DFT results

[r2SCAN] amorphous 3:2:1 indium-gallium-zinc oxide, Ga atom (with a share of the trapped electrons; neighbours O at 1.89, 1.91 and 1.94 Å; nearest metal Zn at 2.70 Å; 1.74 Å from the defect) at an O vacancy (charge 0; the missing O was bonded to 2 In, 1 Ga and 1 Zn; nearest metals Zn at 1.7 Å, Ga at 1.7 Å, In at 2.6 Å, In at 3.0 Å and In at 3.7 Å) (remark: not checked against measurements; a learned potential made the glass; with the core hole its sign may differ): Ga 1s binding energy shift in the initial-state approximation, relative to the Ga mean in the pristine film = -0.07 eV, defect-induced initial-state shift in the Ga 1s binding energy of the same atom = 0.01 eV
[optB88-vdW//r²SCAN+rVV10] OH-terminated amorphous Al₂O₃ (7.2 OH nm⁻²), bis(ethylbenzene)molybdenum adsorbed on a full inhibitor layer of acetylacetone (enol) (bound by Hacac + OH* → C5H7O2* + H2O; 3.6 per nm²), less one molecule per cell,, slab cell with a surface area of 1.11 nm² (remark: not checked against measurements; crowded by its periodic images; one patch of a glass that a learned potential made; the slab has a lower form): E_ads of the molecule (negative = bound) = -1.00 eV
[optB88-vdW//rev-vdW-DF2] elementary step H₂* + I* → HI* + H* on Al₃Ti(110) with Al termination (remark: not checked against measurements): ΔEr (each adsorbed species calculated separately) = 1.24 eV
[r²SCAN on r²SCAN+rVV10 geometries] bare monoclinic HfO2(001), reacted EtSH (split into C2H5S (on Hf) and H (on O)), coverage 0.95 per nm² (remark: the surface is metastable, as it has a lower form; other products may be lower): adsorbate-induced vacuum level shift relative to the adsorbate-free surface = -0.49 eV